Calculated properties

[r2SCAN meta-GGA] NpAu₂Ge₂ (I4/mmm, No. 139) (remark: not the ground state): energy of formation = -0.39 eV per atom
[MACE-MPA-0 (machine-learned potential)] Ga2Al4P3Sb3 (P-4m2), -2.4% biaxial strain in the (001) plane: energy relative to the unstrained cell = 8.258 meV/atom, mean in-plane stress, positive in tension = -2.216 GPa
[GLLB-SC] PbZn₃SSe₃ (Pmm2, No. 25), +1% uniaxial strain along [010]: calculated smallest direct gap = 2.279 eV
[Stillinger-Weber (force field)] Zn4S2SeTe (P3m1): lowest optical phonon at the zone centre (negative if imaginary) = 30.34 cm⁻¹
[LDA (VWN)] Y₂CoPt (P4/mmm, No. 123): net moment = 0.10 μB per atom
[r2SCAN meta-GGA] Cu₂Te₂Se (C2/m, No. 12): mean distance from the Cu site to its 6 nearest neighbours = 2.655 Å
[r2SCAN meta-GGA] Y₂Pd₆In (P3̄m1, No. 164): volume = 18.8 Å³ per atom
[EAM (force field)] Pd5Ni7 (Cmmm): shear modulus (Hill average) = 47.84 GPa, Young's modulus (Hill average) = 130.1 GPa, Poisson's ratio (Hill average) = 0.360, longitudinal speed of sound in a polycrystal = 4.629 km/s, transverse speed of sound in a polycrystal = 2.166 km/s, elastic Debye temperature = 310.4 K
[r2SCAN meta-GGA] Li2HgGeS2Se2 (Fmm2): mean electron mass = 0.19 electron masses
[MACE-MPA-0 (machine-learned potential)] Y2Ti2Rh3 (R-3m) (remark: without LO-TO splitting): top optical phonon = 233 cm⁻¹
[BEEF-vdW] Ta6FeAlGa (P-6), +1% uniaxial strain along [0001]: density of states within about 0.2 eV of the Fermi level = 0.590 states/eV per atom
[HSE06 hybrid DFT] Co₄In₃Ni₃ (P3m1, No. 156), on the lattice of Co4Pd3Ni3: density of states within about 0.2 eV of the Fermi level = 0.304 states/eV per atom, spin polarisation near the Fermi level = -25.58 %, largest spin moment on one atom = 2.197 μB